Within r2SCAN+rVV10, the (101) facet of cherepanovite (RhAs) is found to have an E_surf of 1.18 J/m2. Within r2SCAN, HgPb3(111) (Pm-3m, cubic) is found to have an E_surf of 0.32 J/m2. Within HSE06, NaInGeSe4 (P1) is found to have a computed direct band gap of 1.94 eV and a computed band gap including spin-orbit coupling of 1.90 eV. Ni5Pt3(001) (Cmmm, orthorhombic) was studied in r2SCAN, where its E_surf equals 2.28 J/m2. Within r2SCAN+rVV10, Cd3TeSe2 (P3m1) is found to have a B0 of 49 GPa. In2TeSe4 (I4/m) was studied in HSE06, where its computed electronic band gap equals 2.05 eV. Within r2SCAN+rVV10, Fe8SnSe18 (P-1) is found to have a Wulff-shape surface energy Σγ_hkl A_hkl/ΣA_hkl of 0.70 J/m2, a surface area fraction of the dominant form on the equilibrium crystal shape of 55 %, a flatness of the minimum-surface-energy crystal shape of 2.11 and a 5 nm particle formation energy of -0.186 eV per atom. P4O6 (P21/m) was studied in r2SCAN+rVV10, where its formation energy from the elements equals -1.63 eV per atom. In experiments on P4O6 (P21/m), the formation enthalpy is -1640.1 kJ/mol, or -1.6998 eV/atom (298 K). Within r2SCAN+rVV10, the (001) surface of Ta8Nb8PbSe7 (P4mm) is found to have an E_surf of 0.30 J/m2. Within r2SCAN+D4, As2Se2S (Pnma, orthorhombic) is found to have a modulus of rigidity of 8 GPa and a Young's modulus of 23 GPa. CuAl2-type Zr2Ni(112) (without spin polarization) was studied in r2SCAN, where its WF equals 3.60 eV. YNb3O6 (P6_3/mcm, hexagonal) was studied in r2SCAN, where its density ρ equals 6.03 g/cm³, its energy relative to competing phases equals -27 meV per atom and its cohesion energy equals 7.04 eV per atom. Ni2Sn5 (I4/mmm) was studied in r2SCAN, where its density ρ equals 7.89 g/cm³, its energy relative to competing phases equals 34 meV per atom, its cohesion energy equals 3.74 eV per atom and its electronic DOS g(EF) equals 0.42 per eV per atom. TlCd2O2(BO3) (Pbam, orthorhombic) was studied in DD-r2SCANH with spin-orbit coupling, where its computed electronic band gap equals 2.53 eV. Within HSE06, Cr3(BO3)2 (Pnnm) is found to have an average volume per atom of 10.2 A^3/atom. KV5O8 (C2/m, monoclinic) was studied in r2SCAN (remark: the magnetic order is undecided), where its net spin moment equals 0.33 μB per atom. 6H-SiC(21-30) (P6_3mc, hexagonal) was studied in r2SCAN+rVV10, where its E_surf equals 3.53 J/m2. In experiments on SiC (hexagonal, P63mc), the mean surface energy is 3 J/m². Within HSE06, as a correction to r2SCAN+rVV10, the (01-12) surface of delafossite YCuO2 (R-3m) (against: GaAs) is found to have a HSE06-calculated ionization energy (IE) of 5.30 eV and an E_vac − EC (HSE06) of 1.37 eV. GaCr14Te28 (P-3, trigonal) was studied in r2SCAN+rVV10 (remark: the magnetic order is undecided), where its largest site-resolved magnetic moment equals 3.09 μB, its magnetic polarization J equals 0.00 T, its absolute spin polarisation at the Fermi level equals 0.00 % and its energetic preference for ferromagnetism over the lowest-lying alternative ordering equals -2 meV per magnetic atom. Within r2SCAN, KBaTi4Si8O24 (C2/m, monoclinic) (remark: the magnetic order is undecided) is found to have a largest site-resolved magnetic moment of 0.49 μB, a magnetic polarization J of 0.08 T, an absolute spin polarisation at the Fermi level of 100 % and an energetic preference for ferromagnetism over the lowest-lying alternative ordering of 0.0 meV per magnetic atom. Within r2SCAN+U, NaGdZn6Ni12O32 (Cm, monoclinic) is found to have a modulus of rigidity of 50 GPa and a Young's modulus of 137 GPa. Within r2SCAN, Y2PtSi6(113) (Cmce, orthorhombic) is found to have an E_surf of 1.51 J/m2. TaGaAl2(101) (I4/mmm, tetragonal) was studied in r2SCAN, where its E_surf equals 1.87 J/m2. Nb31VGe15B (P1) was studied in r2SCAN, where its formation energy from the elements equals -0.50 eV per atom. The (112) surface of TiVAl2 (I4/mmm) was studied in PBEsol, where its WF equals 4.52 eV. C_N in Zn3Ga7Ge3N13 (P6_3, hexagonal) was studied in a hydrogen-like model (on r2SCAN's band mass) (remark: a hydrogen-like estimate), where its dopant acceptor level above the VBM equals 0.13 eV and its min(ET − EV, EC − ET) for the deepest defect level equals 0.13 eV. Zr4Ni3Ge (Pmm2) was studied in PBEsol, where its modulus of rigidity equals 41 GPa and its Young's modulus equals 113 GPa. Within r2SCAN, Pd3Hg (Cmmm, orthorhombic) is found to have a net spin moment of 0.00 μB per atom. Ta2Nb2W3As2 (I4/mmm, tetragonal) was studied in r2SCAN, where its density ρ equals 13.50 g/cm³, its energy relative to competing phases equals 122 meV per atom, its cohesion energy equals 6.79 eV per atom and its electronic DOS g(EF) equals 0.37 per eV per atom. Within r2SCAN+D4, Li3Cu(C5H4O3N2)(C6H4O3N)2(C7H4O3)·4H2O (P1, triclinic) is found to have a formation energy from the elements of -0.61 eV per atom. CaC2 (P6_3/mmc, hexagonal) was studied in HSE06+D3, where its computed direct band gap equals 3.70 eV, its density ρ equals 1.89 g/cm³ and its energy relative to competing phases equals 256 meV per atom. As measured, CaC2 (I4/mmm) has a density of 2.2 g/cm³ (298 K). Within r2SCAN, WRe3Fe4P4(210) (Pmc2_1, orthorhombic) (without spin polarization) is found to have a WF of 4.72 eV.